Simulation summary

Rb2AgZrOF5 (I4mm) | PBEsol | enthalpy of formation -2.75 eV per atom
YRhSe (F-43m) | SCAN+rVV10 | enthalpy of formation -1.18 eV per atom
Ga3Al3Sb5As (P3m1) | PBEsol | enthalpy of formation -0.13 eV per atom
VRuIrGa (F-43m) | LDA | enthalpy of formation -0.40 eV per atom
BaRuAs (P4/nmm) | MACE-MPA-0 (machine-learned potential) | enthalpy of formation -0.66 eV per atom
V2MoZn (P4/nmm) | LDA (remark: doubtful: it includes the strain energy of another functional's geometry) | enthalpy of formation 0.02 eV per atom
Sr3CaCl8 (Pm-3m) | r²SCAN | enthalpy of formation -2.79 eV per atom
Ti2Ru (P-3m1) | MACE-MPA-0 (machine-learned potential) | enthalpy of formation -0.48 eV per atom
SrAl2Te4 (I422) | PBEsol | enthalpy of formation -0.80 eV per atom
Ga3AlPSb3 (Pmm2) | LDA (remark: doubtful: it includes the strain energy of another functional's geometry) | enthalpy of formation -0.18 eV per atom
Pb3CdSe2Te2 (R3m) | rev-vdW-DF2 (remark: doubtful: it includes the strain energy of another functional's geometry) | enthalpy of formation -0.49 eV per atom
ordered Zr0.5Hf0.5Ga3 (P4/mmm) | SOGGA | enthalpy of formation -0.50 eV per atom
MgCd2Zn2Te5 (I-4m2) | r²SCAN | enthalpy of formation -0.65 eV per atom
Y4Au3Cd (P4/mmm) | r²SCAN+SOC | enthalpy of formation -0.83 eV per atom
NbRuGe (P-6m2) | SCAN | enthalpy of formation -0.47 eV per atom
Sn4S6TeSe (Pm) | HSE06+D3(BJ) | enthalpy of formation -0.51 eV per atom
hafnium indium carbide MAX phase (P63/mmc) | SOGGA | enthalpy of formation -0.79 eV per atom
ordered In0.5Al0.5S (Ima2) | LDA | enthalpy of formation -0.90 eV per atom
ScAgGa2 (Fm-3m) | MS2 (remark: doubtful: it includes the strain energy of another functional's geometry) | enthalpy of formation -0.36 eV per atom
Ni3AuIn4 (Im-3m) | HSE06 | enthalpy of formation -0.13 eV per atom
Ga2S2Te (I41md) | PET-MAD-S 1.6 (machine-learned potential) | enthalpy of formation -0.73 eV per atom
LaAgSeTe (R-3m) | r²SCAN+SOC | enthalpy of formation -1.38 eV per atom
Pb3C2Ge (Imm2) | MACE-MPA-0 (machine-learned potential) | enthalpy of formation 1.08 eV per atom
InGa2AlP4 (Pm) | r²SCAN | enthalpy of formation -0.52 eV per atom
CsIBr2 (R-3m) | PBEsol+D4 | enthalpy of formation -1.30 eV per atom
CdHg4Se5 (I-4m2) | PBEsol | enthalpy of formation -0.28 eV per atom
MgCo2B2 (I4/mmm) | RPA@r²SCAN | enthalpy of formation -0.21 eV per atom
In6NbSbTe4 (C2/m) | WC (remark: doubtful: it includes the strain energy of another functional's geometry) | enthalpy of formation 0.02 eV per atom
ordered Mg0.6Zn0.4O (C2/m) | PBEsol | enthalpy of formation -2.21 eV per atom
SrPbTeO6 (P312) | MACE-MPA-0+D3(BJ) (machine-learned potential) | enthalpy of formation -1.76 eV per atom
ScCuSe2 (P-421m) | PBEsol | enthalpy of formation -1.11 eV per atom
Zr2AuZn (Cmmm) | rev-vdW-DF2 (remark: doubtful: it includes the strain energy of another functional's geometry) | enthalpy of formation -0.41 eV per atom